We ran PBE+D3(BJ) on HfSnSe4 (space group P-3m1, #164) (-1.6% (0001) biaxial strain) and found that its calculated electronic band gap is 0.2 eV.
When ordered Ge0.25Si0.75O2 (space group C2, #5) (under uniaxial strain of -1% in the [010] direction) is calculated with GGA-PBEsol, the V/N is 15 Å³/atom.
When Li4MnCo3O8 (space group R-3m) is calculated with HSE, the maximum spin magnetic moment on a single atom is 1.963 μB.
When Ba3HfZr2O9 (space group Cmmm) is calculated with GGA-PBE, the calculated lowest direct bandgap is 3.499 eV.
When Sn2CGe (space group Pmn21) (at 3 GPa) is calculated with DFT-LDA, the V/N is 20 Å³/atom.
When K2TlScBr6 (space group Fm-3m, #225) (pressurized to 4 GPa) is calculated with GGA-PBE, the electron effective mass m* is 0.96 m0.
When Cs2FeGaS4 (space group C2) (+3% biaxial strain in the (001) plane) is calculated with DFT-LDA (remark: doubtful), the orientationally averaged effective hole mass (harmonic average) is 2.683 m0.
When InGa3Te4 (space group P3m1) is calculated with rVV10, the a-axis lattice constant is 4.238 Å, the mass density is 5.263 g/cm3, the mean nearest-neighbour distance is 2.673 Å and the longest In bond length in the first coordination shell is 2.863 Å.